DFT results

Task: estimate the NEVPT2 result for Tl2Zn3F8 (R-3m) (ion: Ni2+, site: Zn).
Answer: d–d excitation energy to the ³T_2(F) state of nickel(II) 0.96 eV, d–d excitation energy to the ³T_1(F) state of nickel(II) 1.66 eV and energy of the ³T_1(³P) absorption band of Ni²⁺ 3.32 eV

Task: estimate the NEVPT2 result for MgAlBO4 (Pnma).
Answer: d–d excitation energy to the ³T_2(F) state of nickel(II) 0.979 eV, d–d excitation energy to the ³T_1(F) state of nickel(II) 1.67 eV and energy of the ³T_1(³P) absorption band of Ni²⁺ 3.29 eV

Q: What does NEVPT2 give for magnesium orthogermanate (Mg2GeO4) (Pnma)?
A: The d–d excitation energy to the ³T_2(F) state of nickel(II) is 1.083 eV, the d–d excitation energy to the ³T_1(F) state of nickel(II) is 1.84 eV and the energy of the ³T_1(³P) absorption band of Ni²⁺ is 3.42 eV.

Task: estimate the NEVPT2 result for MgTeO4 (P2/c).
Answer: d–d excitation energy to the ³T_2(F) state of nickel(II) 0.916 eV, d–d excitation energy to the ³T_1(F) state of nickel(II) 1.62 eV and energy of the ³T_1(³P) absorption band of Ni²⁺ 3.25 eV

Task: estimate the NEVPT2 result for ilmenite-type ZnTiO3 (R-3).
Answer: d–d excitation energy to the ³T_2(F) state of nickel(II) 0.978 eV, d–d excitation energy to the ³T_1(F) state of nickel(II) 1.66 eV and energy of the ³T_1(³P) absorption band of Ni²⁺ 3.27 eV